DFT results

- SnSc2Se4, sheet: rev-vdW-DF2 theoretical smallest direct gap 0.811 eV
- trigonal Cu3 Ti2 V1 (P3m1, trigonal), P = 6 GPa: LAK D(E) averaged from about 0.2 eV below to about 0.2 eV above EF 0.736 states/eV per atom
- rhombohedral As1 Br1 Co1 Zn1 (R3m, rhombohedral): PET-MAD-S 1.6 (machine-learned potential) volume per atom 20.7 Å^3/atom
- tetragonal Nb1 P1 (I41md, tetragonal), biaxially strained by +0.5% in the (100) plane: GGA-PBEsol volume per atom 15.6 Å^3/atom
- Ta3SbO10 (Pm), +1.6% uniaxial strain along [100]: TPSS electron band mass 1.29 m_0
- orthorhombic Fe2 Ni1 Pt1 (Pmmm, orthorhombic): r²SCAN D(E) averaged from about 0.2 eV below to about 0.2 eV above EF 0.579 states/eV per atom, average band velocity magnitude at EF 4.706 10⁵ m/s, spin polarisation near the Fermi level -56.60 %, highest spin moment of any atom 3.185 Bohr magnetons
- A15 V3Si: DFT-LDA D(E) averaged from about 0.2 eV below to about 0.2 eV above EF 1.474 states/eV per atom
- hexagonal C1 Ge1 Si2 (P63mc, hexagonal), biaxially strained by +1.5% in the (0001) plane: GFN1-xTB (tight binding) theoretical band gap 0.00 eV
- tetragonal ordered Ta0.5Nb0.5Ru (P4mm, tetragonal), biaxially strained by +1.5% in the (110) plane: r²SCAN out-of-plane strain ε⊥ for the (110) orientation -1.619 %
- hexagonal Fe7 Ge4 (P-6m2, hexagonal), biaxially strained by +0.5% in the (11-20) plane: GGA-PBE D(E) averaged from about 0.4 eV below to about 0.4 eV above EF 0.834 states/eV per atom, spin polarisation near the Fermi level -32.41 %, highest spin moment of any atom 2.385 Bohr magnetons, elastic strain energy 0.515 meV/atom, half-trace of the in-plane stress tensor (compression negative) 1.187 GPa
- Mo1 Se1 Te1, two-dimensional structure: GGA-PBE minimum optical phonon frequency ω_min at the Γ point (imaginary modes negative) 133.4 cm⁻¹
- trigonal ordered SnS1.75Se0.25 (P3m1, trigonal), biaxially strained by +2.4% in the (0001) plane: HSE06@PBE theoretical band gap 1.60 eV
- Bi1 S3 Sb1, two-dimensional structure: GGA-PBEsol (remark: doubtful) ionization potential 6.16 eV
- monoclinic As4 Fe4 K1 Sr1 (C2/m, monoclinic): SevenNet-0 (machine-learned potential) (remark: without LO-TO splitting) ω_max(Γ) 272 cm⁻¹
- rhombohedral ordered In0.25Al0.75P0.5As0.5 (R3m, rhombohedral), P = 4 GPa: GFN1-xTB (tight binding) volume per atom 21.5 Å^3/atom
- tetragonal ordered Cs0.5Rb0.5Br (P4/mmm, tetragonal), in the CsRbCl2 lattice: GGA-PBEsol electron band mass 0.36 m_0
- trigonal Al1 B3 N2 P2 (P3m1, trigonal): rev-vdW-DF2 theoretical band gap 0.69 eV
- orthorhombic In3 Sn1 (Cmmm, orthorhombic), biaxially strained by +0.75% in the (010) plane: r²SCAN D(E) averaged from about 0.2 eV below to about 0.2 eV above EF 0.433 states/eV per atom, average band velocity magnitude at EF 10.54 10⁵ m/s, elastic strain energy 0.682 meV/atom, half-trace of the in-plane stress tensor (compression negative) 0.615 GPa
- orthorhombic Ge3 Si2 Sn1 (Imm2, orthorhombic), -3% [010] uniaxial strain, lateral dimensions fixed: DFT-LDA (remark: doubtful: the gap is so narrow that the bands may be crossed or inverted) theoretical smallest direct gap 0.453 eV
- orthorhombic ordered Hf0.25Zr0.75O2 (Amm2, orthorhombic), under biaxial strain of +1.5% in the (001) plane, other dimensions fixed: GGA-PBE theoretical smallest direct gap 4.006 eV
- rhombohedral ordered Mg0.4Zn0.6O (R3m, rhombohedral): PBEsol+D3 minimum optical phonon frequency ω_min at the Γ point (imaginary modes negative) 55.82 cm⁻¹
- In5AlAs6 (P3m1): GGA-PBE volume per atom 28.5 Å^3/atom
- Al4AsSb3 (I-42m), +1.2% biaxial strain in the (001) plane: SCAN mh* (harmonic average over directions) 0.194 m_0, elastic strain energy 2.262 meV/atom, half-trace of the in-plane stress tensor (compression negative) 1.096 GPa
- orthorhombic Ni1 Pt1 Si2 (Pmn21, orthorhombic), P = 12 GPa: GGA-PBE D(E) averaged from about 0.2 eV below to about 0.2 eV above EF 0.275 states/eV per atom